Calculated properties

Compound; Space group; Case; Functional; Remark; Effective mass of electrons [m₀]
In₂SSe₂; Cc, monoclinic; -; LDA; -; 0.13
TlTeS; P1; -; r2SCAN+SOC; -; 0.31
ordered Cs₀.₂Rb₀.₂Li₀.₆Br; Cm, monoclinic; -; GGA-PBEsol; -; 0.35
Si₅Sn; I4̄m2, tetragonal; -; GLLB-SC; -; 0.29
K2AuAgS2; C2/m; -; HSE; -; 0.43
InGaY4N6; Cm; -; vdW-DF3-opt2; -; 0.24
Li2TlPO4; I-42m; -; HLE16; -; 0.87
AgBa₂LiP₂; C2/m, monoclinic; -; GGA-PBEsol; doubtful; 0.37
Cu₃S₂TaTe₂; Cmm2, orthorhombic; -; LDA; -; 0.94
GeIKO₆; P312, trigonal; -; WC; -; 0.69
INaO₆Pt; P312, trigonal; -; GGA-PBEsol; -; 0.96
PbSe₅Zn₄; Imm2, orthorhombic; -; r²SCAN; -; 0.70
ordered Mg₀.₅Cd₀.₅S₀.₅Se₀.₅; P3m1, trigonal; at p = 6 GPa; AM05; -; 0.18
K2Li2HfSe4; C2/m; -; rev-vdW-DF2; doubtful; 0.43
AuLuS₃Sr; Cmcm, orthorhombic; -; GGA-PBEsol; -; 0.25
P2S3; P-1; -; OFR2; -; 1.07